First-principles data

CuPd2PtO6 (space group Cmmm)
functional: r2SCAN+U
colour parameter L*: 71
redness (a*): -1
b* (CIELAB color): -4
chroma in the CIE L*a*b* colour space: 4

MnNiSi2Zr (space group I-4m2, tetragonal)
functional: r²SCAN
per-atom electron population of the occupied Zr(4d) states: 3.2
Zr 4d-band center vs. EF (occupied states): -2.65 eV
per-atom electron population of the occupied Mn(3d) states: 5.9
Mn 3d-band center vs. EF (occupied states): -2.57 eV
per-atom electron population of the occupied Ni(3d) states: 8.9
Ni 3d-band center vs. EF (occupied states): -2.54 eV